With r2SCAN, we obtain for VCo<sub>2</sub>Bi [I4/mmm] a mean atomic volume of 18 A^3/atom.